Calculated properties

crystal & symmetry & case & functional & remark & result \\
\hline
IrCl3 adsorbed on Si-terminated IrSi(011) (axes b < a < c) precovered with 8.3 I per nm² & - & 1.57 nm² cell & r²SCAN+rVV10//rev-vdW-DF2 & the same calculation in rev-vdW-DF2 missed its lab check on clean surfaces; the layer rearranges into a higher form than its reference, and a lower one may exist; it may split as it lands & E$_{ad}$ (negative = bound) -2.65 eV \\
SiO$_{2}$/GaN stack with interfaces on the polar GaN faces & - & Si atom (bonded to 1 H at 1.48 Å and 3 O at 1.62 to 1.63 Å; 2.6 Å from the defect's centre; 2.3 Å into the amorphous SiO2 from the interface at the Ga face (0001) of GaN) at an O vacancy (charge +2; 2.5 Å into the amorphous SiO2 from the interface at the Ga face (0001) of GaN) in a stack & r²SCAN ΔSCF on HSE06 geometries & atoms' shifts narrowly missed their lab check; one small model of the interface; a bond of the stack has broken; this charge may be bound only by the small cell; the frozen core made Si's shifts 12% too large in test molecules & Si 2p core-level shift relative to the same atom in the defect-free structure 0.31 eV \\
gaseous H2Se & - & name: hydrogen selenide & binary-encounter-Bethe (BEB) theory on G0W0 levels//ωB97X-D3(BJ) & not checked against measurements & electron collisional ionisation rate coefficient in a Maxwellian plasma with kT_e = 2 eV 2.4e-16 m³/s; electron collisional ionisation rate coefficient in a Maxwellian plasma with kT_e = 3 eV 1.7e-15 m³/s; electron collisional ionisation rate coefficient in a Maxwellian plasma with kT_e = 5 eV 1e-14 m³/s; electron collisional ionisation rate coefficient in a Maxwellian plasma with kT_e = 10 eV 4.5e-14 m³/s \\
bare, distorted (100) surface of cubic TaN & - & O atom (in OS; bonded to S, and to Ta of the surface) of reacted SOCl2 (split into OS (on Ta) and 2 × Cl (on Ta)), adsorbed at an areal density of 0.65/nm² & r²SCAN+rVV10 & the thin slab distorts; the surface is metastable, as it has a lower form; other products may be lower & O–S bond length 1.68 angstrom; length of the O-Ta bond to the substrate 1.95 angstrom; vertical position with respect to the top non-H surface atom prior to adsorption 1.4 angstrom \\
wurtzite GaN & P63mc & In on Ga's site next to Li on Ga's site, charge 0, spin 1, about C1 symmetry, nucleus: N with 3 Ga at 1.94 to 1.96 Å and 1 Li at 2.26 Å, with the most spin & DFT-HSE06 & - & ¹⁴N isotropic hyperfine coupling constant 12.9 MHz; ¹⁴N dipolar HFCC A$_{dip}$ (A∥ = A$_{iso}$ + 2A_dip) 17.5 MHz; ¹⁴N quadrupole coupling constant e²qQ/h 4.28 MHz; EFG asymmetry parameter η 0.03; net spin within the atom's Voronoi cell 0.754 electrons; PAW-sphere s spin population of the atom 0.019 electrons \\
ZB GaAs & - & Bi-on-Ga substitution, N↑ − N↓ equivalent to 1 μB at q = +1 and 0 μB at q = 0 & HISS & such values missed their lab check & vertical transition energy for radiative electron capture, initial charge state +1 0.63 eV; E$_{opt}$ (vertical), electron photoionization to the conduction band from charge 0 0.86 eV; vertical emission energy for recombination of a valence band hole with the defect in charge state 0 0.86 eV; vertical hole photoionization energy of the defect in charge state +1 1.09 eV \\
clean Ir(111) surface & - & band of the scissor of CH2 bonded to C and Ir (mixed with the bend of CH bonded to two C and Ru; one mode per cell) at the reacting site after the step Ru(EtCp)2 → C14H17Ru* + H* (Ru(EtCp)2 dissociates at a C-H bond of an ethyl's CH3), simulation cell of 1.0 nm² & rev-vdW-DF2 & not checked against measurements; the product may have lower forms & surface-normal component of the infrared intensity per cell 0.1 km/mol \\
Pt at the Σ19 (116)[1-10] symmetric tilt grain boundary in bcc Mo & - & one solute atom per 0.61 nm² & DFT-PBEsol & only its sign in r2SCAN was checked against measurements & free-surface minus interface segregation energy per solute atom (Rice-Wang, negative = embrittling), with the most stable site on either fracture surface -0.36 eV \\
WN & Pm$\bar{3}$m & Mg-on-W substitution & PBEsol on r²SCAN geometries & not checked against measurements & defect formation energy of dissolved Mg, chemical potentials fixed by bulk Mg and bulk W 1.41 eV \\
an extra Ti atom in amorphous SiO2 & - & charge +1, mean over cells' lowest sites & DFT-r2SCAN & this method missed its lab check; a learned potential made the glass & shortest Ti–X distance (X = any atom) 1.80 angstrom \\
HOCl + GeH(SiH$_{3}$)$_{3}$ → HCl + Ge(OH)(SiH$_{3}$)$_{3}$ (in water) & - & un-ionized molecules at 1 M in pure water, without explicit solvation & LC-ωPBE-D3(BJ)/SMD//B3LYP-D4 & checked against only a few measurements & Gibbs free energy of reaction at 25 °C -259.4 kJ/mol \\
(101) face of α-cristobalite (SiO$_{2}$) bearing 4.9 single silanols (≡Si–OH) per square nanometre & - & reaction Sn-O-H* + SiH3(NiPr2) → Sn-O-SiH3* + HNiPr2 (next cycle's ligand exchange; following O-H* + SnCl4 → O-SnCl3* + HCl and then O-SnCl3* + H2O → O-SnCl2(OH)* + HCl and then O-SnCl2(OH)* + H2O → O-SnCl(OH)2* + HCl and then O-SnCl(OH)2* + H2O → O-Sn(OH)3* + HCl; the grafted Sn is bonded to one O and one OH of the surface), simulation cell of area 1.63 nm² & HSE06-D3(BJ)//r²SCAN+rVV10 & r2SCAN+rVV10 missed its lab check on barriers; a barrierless path may exist; other bonds change too; the starting surface has a lower form & activation barrier for the reverse reaction, starting from the adsorbed products 1.32 eV; effective barrier with desorption included (largest climb from any state to a later one along the reaction path) 0.86 eV \\
non-crystalline In-Ga oxide of metal composition In:Ga = 1:1 & - & O atom (bonded to 1 In and 2 Ga; 3.72 Å from the defect) (the higher in coupling of 2 such) at interstitial H (charge -1; as a hydroxyl; nearest metals In at 2.4 Å, Ga at 2.6 Å, In at 2.8 Å, Ga at 3.1 Å and Ga at 3.3 Å) & LAK on r²SCAN geometries & such values missed their lab check; a learned potential made the glass; metals trap two of the electrons, and in HSE06 such forms are almost never as stable as charge +1 & nuclear quadrupole coupling constant C_Q of ¹⁷O 4.36 MHz \\
Pd grain-boundary diffusion in the (11$\bar{2}$2)[1$\bar{1}$00] symmetric tilt GB of HCP Ru & - & - & DFT-PBEsol & the same calculation in r2SCAN missed its lab check & segregation energy, E$_{seg}$, with respect to the most stable bulk site in Ru (negative for attraction) -0.23 eV \\
non-crystalline In-Zn oxide of metal composition In:Zn = 5:1 & - & O atom (bonded to 4 In at 2.15 to 2.20 Å), quenched structure 7, no defects & DFT-r2SCAN & such values missed their lab check; a learned potential made the glass; the sign means little, as η is near 1 & nuclear quadrupole coupling constant C_Q of ¹⁷O 1.98 MHz; EFG asymmetry parameter η 0.94 \\
α-quartz GeO2 & P3121 & vacancy of Ge next to a vacancy of O, charge +1, spin 1/2, about C1 symmetry, nucleus: Ge with 4 O at 1.74 to 1.75 Å, 4.42 Å from the atom with the most spin & r²SCAN on HSE06 geometries & the isotropic part lacks core polarization & isotropic ⁷³Ge hyperfine constant 1.22 MHz; ⁷³Ge axial hyperfine parameter b (defined by A∥ = a + 2b) -0.02 MHz \\
bare β-Ga2O3(010) & - & surface Ga atom (bonded to 3 O, and to O of the adsorbate; 0.1 Å above the adsorbate-free surface's top heavy atom) beside intact adsorbed hexafluoroacetylacetone (enol), coverage 0.73 per nm² & HSE06 ΔSCF on r²SCAN+rVV10 geometries & its lab check passed, but had no case like this; the surface is metastable, as it has a lower form; its calibration, in a metal, may not carry over; at best metastable, as a reacted form is lower; a bond of the surface opens & binding energy E$_{b}$ of the gallium 2p3/2 level with respect to the vacuum level of the surface without adsorbates (calibrated to one measured line) 1123.68 eV \\
added Sn atom in a-LaAlO$_{3}$ & - & ensemble mean over amorphous models, lowest-energy site in each & PBEsol on r²SCAN geometries & not checked against measurements; a learned potential made the glass & (+2/+4) transition level above the valence band 1.32 eV; (+1/+2) double donor level above the valence band 2.57 eV; (0/+1) donor level above the valence band 2.58 eV \\
dissociation step [Mn(C$_{2}$H$_{4}$NO$_{2}$)(H$_{2}$O)$_{4}$]⁺ = [Mn(C$_{2}$H$_{4}$NO$_{2}$)(OH)(H$_{2}$O)$_{3}$] + H⁺ (aqueous) & - & ligand, in any protonation state: glycinate & ωB97M-V/C-PCM//B3LYP-D4 with no outer waters and a literature proton hydration energy & the same calculation in ωB97M-V/SMD missed its lab check & −log K$_{a}$ at 25 °C 11.3 \\
OH-terminated amorphous InGaZnO$_{4}$ (6.9 OH nm⁻²) & - & band of the symmetric In-O stretch of OH bonded to In and Zr (mixed with the Zr-O stretch of OH bonded to In and Zr; antisymmetric Zn-O stretch of O bonded to two Zn and Zr; one mode per cell) at the reacting site after the step O-ZrCl3* + H2O → O-ZrCl2(OH)* + HCl (earlier: ZrCl4 binds at O-H and loses Cl as HCl), simulation cell of 1.2 nm² & DFT-PBEsol & such values missed their lab check in r2SCAN+rVV10; one small patch, and a learned potential made the glass; other bonds also changed, which the equation doesn't show; the product may have lower forms; less sure, as it couples to atoms that were held & harmonic frequency ω 443 1/cm \\
HfN & Fm$\bar{3}$m & ruthenium atoms randomly occupying hafnium lattice sites, 6% of Hf sites, equivalent to 2.9 per 100 total lattice sites, no thermal vibrations, isotropic average & r²SCAN + Kubo-Greenwood on PBEsol geometries & over 15% unsure, as the sampled cells differ; many defects may have changed form on relaxing & electrical resistivity in the T → 0 limit 38.2 μΩ cm; residual resistivity per unit defect concentration 13 μΩ cm per % of sites \\
zincblende GaP & - & Cd-on-Ga substitution complexed with H in an interstitial position, ground-state configuration in each charge state & DFT-r2SCAN & not checked against measurements & P$_{min}$ (q = 0), lowest principal value of the elastic dipole tensor P$_{ij}$ (P > 0 for expansion) 9.5 eV; second-largest principal component of the elastic dipole tensor for charge state 0 (positive if the defect expands the lattice) 9.5 eV; largest principal value of the elastic dipole tensor in charge state 0 (positive for lattice expansion) 10.1 eV \\
Ru(CO)$_{2}$(a) → Ru(CO)(a) + CO(a), RuAl(110), Al/Ru termination & - & - & rev-vdW-DF2 & this method puts whole depositions too far uphill & Δ$_{r}$E for separately adsorbed species 0.37 eV \\
gaseous BiF & - & name: bismuth monofluoride & G0W0@ωB97X-D3(BJ)//ωB97X-D3(BJ) & not checked against measurements & vertical ionization energy from occupied level 1 (counted from the HOMO, degenerate levels as one) 8.7 eV; vertical ionization energy from occupied level 2 (counted from the HOMO, degenerate levels as one) 13.2 eV; vertical ionization energy from occupied level 3 (counted from the HOMO, degenerate levels as one) 13.4 eV; vertical ionization energy from occupied level 4 (counted from the HOMO, degenerate levels as one) 13.7 eV; vertical ionization energy from occupied level 5 (counted from the HOMO, degenerate levels as one) 13.8 eV; vertical ionization energy from occupied level 6 (counted from the HOMO, degenerate levels as one) 18.0 eV \\
amorphous In-Ga-Zn oxide (In:Ga:Zn = 2:1:1) & - & O atom (bonded to 1 In, 1 Ga and 1 Zn at 1.83 to 2.17 Å), defect-free, quenched sample 8 & HSE06 on r²SCAN geometries & such values missed their lab check; a learned potential made the glass & nuclear quadrupole coupling constant C_Q of ¹⁷O 2.38 MHz \\
gaseous CaH & - & name: calcium monohydride & G0W0@ωB97X-D3(BJ)//ωB97X-D3(BJ) & not checked against measurements & vertical ionization energy from occupied level 1 (counted from the HOMO, degenerate levels as one) 5.9 eV; vertical ionization energy from occupied level 2 (counted from the HOMO, degenerate levels as one) 8.5 eV; vertical ionization energy from occupied level 3 (counted from the HOMO, degenerate levels as one) 8.9 eV \\
8-formula-unit CaTiO$_{3}$ perovskite supercell with 1 Na substituted for Ca and 1 Nb for Ti & - & single SQS, zero stress, space group P1 & r²SCAN+rVV10 & not checked against measurements & mean calcium–ligand distance 2.461 angstrom; shortest Ca bond length 2.316 angstrom; effective coordination number of Ca 7.7; maximum displacement of calcium atoms from their ideal sites 0.32 angstrom; mean sodium–ligand distance 2.512 angstrom; shortest Na bond length 2.311 angstrom \\
bixbyite In$_{2}$O$_{3}$ & Ia$\bar{3}$ & N-on-O substitution complexed with a Ti-on-In substitution, charge +1, spin 1/2, on the In site with 6 O at a mean 2.19 Å, about C1 symmetry, nucleus: Ti with 5 O at 1.90 to 2.19 Å and 1 N at 2.02 Å, part of the defect, 2.02 Å from the atom with the most spin & r²SCAN on HSE06 geometries & transition-metal guests' couplings missed their lab check; this charge is never the stable one; in a test radical the isotropic part was over 25% off the all-electron value & ⁴⁷Ti isotropic hyperfine coupling constant 7.50 MHz; ⁴⁷Ti anisotropic hyperfine coupling b (A∥ = a + 2b) 0.14 MHz \\
ZrSi$_{2}$ & Cmcm & freestanding 0.48 nm thick membrane with (110) surface orientation, made, 8 atomic planes, both surfaces truncated at the Si plane 0.37 Å above the next Si plane & PBEsol on rescaled r²SCAN geometries & not checked against measurements; partly reconstructed from the ideal cut & formation energy per atom relative to the bulk compound at 0 K (chemical potential of excess atoms taken from silicon in the diamond structure) 0.704 eV atom⁻¹; surface energy per nominal area at 0 K (excess atoms referenced to diamond-cubic Si) 1.64 J m-2 \\
β-Si$_{3}$N$_{4}$ & P6$_{3}$/m & Os-on-Si substitution, charge -1, spin 1/2, about Cs symmetry, nucleus: N with 2 Si at 1.66 to 1.68 Å and 1 Os at 2.01 Å, 2.01 Å from the atom with the most spin, mean of 2 alike & r²SCAN on HSE06 geometries & in a test radical the isotropic part was over 25% off the all-electron value & ¹⁴N isotropic hyperfine coupling constant 4.30 MHz; ¹⁴N dipolar HFCC A$_{dip}$ (A∥ = A$_{iso}$ + 2A_dip) 3.62 MHz \\
initially bare monoclinic WO3(001), after adsorbing 3.7 HF per nm² & - & removal of one surface atom as H2O(g), 1.08 nm² cell & r²SCAN+rVV10 & not checked against measurements; an upper bound & energy cost of removal at the easiest site found, with any ligands abstracted from the surface 1.39 eV \\
Si(100)-2×1 fully terminated by H–Si–Si–H dimers & - & reaction Si-H* + Sn(iPr)(NMe2)3 → Si-Sn(iPr)(NMe2)2* + HNMe2 (ligand exchange on a hydrogen-ended surface), simulation cell of area 1.18 nm² & HSE06-D3(BJ)//r²SCAN+rVV10 & its k-points omit Γ, so the gap may be too wide & slab LUMO energy relative to vacuum after the reaction step (any gaseous product removed) -3.18 eV \\